Calculated properties

| compound | space group | functional | result |
|---|---|---|---|
| tetragonal CaPb2Cl6 | P4_2/mnm, #136 | r2SCAN+rVV10 | field gradient Vzz (Ca) 0.81 ×10²¹ V/m²; field gradient's asymmetry (Ca) 0.92; quadrupole coupling size (Ca) 0.800 MHz; highest NQR line (Ca) 0.156 MHz; field gradient Vzz (Pb) 5.81 ×10²¹ V/m²; field gradient's asymmetry (Pb) 0.73 |
| tetragonal Y2MgNi | P4/mmm, #123 | DFT-r2SCAN | field gradient Vzz (Y) 1.72 ×10²¹ V/m²; field gradient's asymmetry (Y) 0.00; field gradient Vzz (Mg) -0.18 ×10²¹ V/m²; field gradient's asymmetry (Mg) 0.00; quadrupole coupling size (Mg) 0.885 MHz; highest NQR line (Mg) 0.266 MHz |
| orthorhombic Ba2CuZrS5 | Cmc2_1, #36 | r2SCAN+rVV10 | field gradient Vzz (Cu) -4.17 ×10²¹ V/m²; field gradient's asymmetry (Cu) 0.42; quadrupole coupling size (Cu) 22.2 MHz; highest NQR line (Cu) 11.4 MHz; field gradient Vzz (Zr) -5.79 ×10²¹ V/m²; field gradient's asymmetry (Zr) 0.56 |
| orthorhombic Ni2AuSn | Pmmn, #59 | DFT-r2SCAN | field gradient Vzz (Ni) -0.42 ×10²¹ V/m²; field gradient's asymmetry (Ni) 0.50; quadrupole coupling size (Ni) 1.63 MHz; highest NQR line (Ni) 0.848 MHz; field gradient Vzz (Sn) 1.47 ×10²¹ V/m²; field gradient's asymmetry (Sn) 0.42 |
| rhombohedral K4CeY3S8 | R-3m, #166 | r2SCAN+rVV10 | field gradient Vzz (Y) 2.15 ×10²¹ V/m²; field gradient's asymmetry (Y) 0.26 |
| orthorhombic YCu2GaAl | Imm2, #44 | DFT-r2SCAN | field gradient Vzz (Al) -0.70 ×10²¹ V/m²; field gradient's asymmetry (Al) 0.80; quadrupole coupling size (Al) 2.48 MHz; highest NQR line (Al) 0.677 MHz |
| monoclinic Cu2CdSnTe3S | Cm, #8 | r2SCAN+rVV10 | field gradient Vzz (Sn) 3.73 ×10²¹ V/m²; field gradient's asymmetry (Sn) 0.02; field gradient Vzz (S) 8.92 ×10²¹ V/m²; field gradient's asymmetry (S) 0.19; quadrupole coupling size (S) 15.0 MHz; highest NQR line (S) 7.53 MHz |
| trigonal PbRhIO6 | P312, #149 | DFT-r2SCAN | field gradient Vzz (Pb) -14.8 ×10²¹ V/m²; field gradient's asymmetry (Pb) 0.00; field gradient Vzz (Rh) -0.51 ×10²¹ V/m²; field gradient's asymmetry (Rh) 0.00; field gradient Vzz (I) 7.43 ×10²¹ V/m²; field gradient's asymmetry (I) 0.00 |
| monoclinic Ag2NbF8 | C2/m, #12 | r2SCAN+rVV10 | field gradient Vzz (Ag) 8.01 ×10²¹ V/m²; field gradient's asymmetry (Ag) 0.87; field gradient Vzz (Nb) 3.90 ×10²¹ V/m²; field gradient's asymmetry (Nb) 0.24; quadrupole coupling size (Nb) 30.2 MHz; highest NQR line (Nb) 5.01 MHz |
| monoclinic Cs2Pb3 | C2/c, #15 | DFT-r2SCAN | field gradient Vzz (Cs) -5.24 ×10²¹ V/m²; field gradient's asymmetry (Cs) 0.33; quadrupole coupling size (Cs) 0.434 MHz; highest NQR line (Cs) 0.092 MHz |
| rhombohedral MgMnO2 | R-3m, #166 | r2SCAN+U | field gradient Vzz (Mg) 0.29 ×10²¹ V/m²; field gradient's asymmetry (Mg) 0.10; quadrupole coupling size (Mg) 1.40 MHz; highest NQR line (Mg) 0.418 MHz; field gradient Vzz (Mn) -1.24 ×10²¹ V/m²; field gradient's asymmetry (Mn) 0.14 |
| orthorhombic Y2BiRuO8 | Cmmm, #65 | DFT-r2SCAN | field gradient Vzz (Y) 1.44 ×10²¹ V/m²; field gradient's asymmetry (Y) 0.42; field gradient Vzz (Bi) 39.5 ×10²¹ V/m²; field gradient's asymmetry (Bi) 0.29; quadrupole coupling size (Bi) 403 MHz; highest NQR line (Bi) 66.7 MHz |
| ScRuCuZn | Pmmm | DFT-r2SCAN | field gradient Vzz (Sc) 2.41 ×10²¹ V/m²; field gradient's asymmetry (Sc) 0.48; quadrupole coupling size (Sc) 12.8 MHz; highest NQR line (Sc) 2.68 MHz; field gradient Vzz (Ru) -9.68 ×10²¹ V/m²; field gradient's asymmetry (Ru) 0.56 |
| tetragonal ZnIn2Po4 | I-4, #82 | r2SCAN+rVV10 | field gradient Vzz (Zn) -0.54 ×10²¹ V/m²; field gradient's asymmetry (Zn) 0.00; quadrupole coupling size (Zn) 1.58 MHz; highest NQR line (Zn) 0.475 MHz; field gradient Vzz (Po) -49.4 ×10²¹ V/m²; field gradient's asymmetry (Po) 0.38 |
| tetragonal GdBi2O4At | P4/mmm, #123 | DFT-r2SCAN | field gradient Vzz (At) 31.0 ×10²¹ V/m²; field gradient's asymmetry (At) 0.00 |
| AlTiV2O6 | R3 | r2SCAN+U | field gradient Vzz (Al) 0.72 ×10²¹ V/m²; field gradient's asymmetry (Al) 0.00; quadrupole coupling size (Al) 2.57 MHz; highest NQR line (Al) 0.770 MHz; field gradient Vzz (Ti) -0.21 ×10²¹ V/m²; field gradient's asymmetry (Ti) 0.00 |